First-principles data

layered hexagonal (held flat) GaN with Be on 8.33% of the cation sites and O on 8.33% of the anion sites (stress-free, one quasi-random Ga44Be4N44O4 cell) was studied in r²SCAN+rVV10 (remark: not checked against measurements), where its unit-cell parameter a equals 3.256 angstrom and its unit-cell dimension along the c axis equals 4.748 angstrom. CH3I on clean Cu(111) (molecularly adsorbed at 1.14 per nm²) was studied in vdW-DF2 (remark: the same calculation in r2SCAN+rVV10 missed its lab check), where its adsorption energy E_ads (negative = exothermic) equals -0.36 eV. Within DFT (r2SCAN), an In atom (bonded to 5 O at 2.05 to 2.29 Å) in amorphous InGaZnO4 of low density (4.75 g/cm³) (defect-free, quenched sample 4) (remark: such values missed their lab check, which had only other elements; a learned potential made the glass) is found to have a ¹¹⁵In quadrupolar coupling constant C_Q of 353 MHz and an EFG asymmetry parameter η of 0.12. NH2 on p(2×1)-O/W(110), 0.5 ML O in threefold hollows (molecularly adsorbed at 0.88 per nm²) was studied in rev-vdW-DF2 (remark: not checked against measurements), where its adsorption energy E_ads (negative = exothermic) equals -3.73 eV. the gas-phase dissociation IrCp(CO)(N2)⁺ → Ir(CO)(N2)⁺ + Cp was studied in ωB97M-V//ωB97X-D3(BJ) (remark: not checked against measurements; far from the other functionals), where its dissociation energy D_0 equals 4.57 eV. An O atom (bonded to C; one of 2 alike) of intact adsorbed Cr(CO)6 on pristine RuAl(110) (adsorbed at an areal density of 1.00/nm²) was studied in RPBE ΔSCF on r²SCAN+rVV10 geometries (remark: not checked against measurements; at best metastable, as a reacted form is lower; a charge-transfer final state, so the main line may lie higher), where its O 1s core-level shift (CLS) from O bound to C in gas-phase Cr(CO)6 after conversion to the vacuum scale by adding the adsorbate-free surface's work function equals -3.12 eV. Interstitial H paired with interstitial N in Mo (Im-3m) (108-site supercell, pair separation 3.56 Å, 1 common host neighbor, H coordinated by 4 Mo and N by 6 Mo) was studied in DFT (r2SCAN) (remark: not checked against measurements; the interaction reaches far, so further shells and periodic images may matter), where its binding energy Eb (positive values indicate an attractive interaction) equals 0.060 eV. Within ωB97M-V/SMD//B3LYP-D4, neutral aqueous hydrolysis of Si(OH)3–GeH3 (a cluster mimicking SiGe) at the Si–Ge bond (pure water, 3 explicit water molecules added, via the associative pathway) (remark: this method missed its lab check; ωB97M-V's barriers for Ge and SiGe are far above those from measured etch rates) is found to have a gas-phase electronic term ΔE‡_gas of the Gibbs energy of activation at 25 °C of 28.9 kJ mol⁻¹, a continuum solvation contribution to ΔG‡ at 25 °C of -4.8 kJ mol⁻¹, a zero-point component ΔE_ZPE of the Gibbs activation energy at 25 °C of 8.6 kJ mol⁻¹, a thermal enthalpy contribution to the Gibbs free energy of activation at 25 °C of -4.2 kJ mol⁻¹ and an activation entropy term −TΔS‡ at 25 °C of 51.1 kJ mol⁻¹.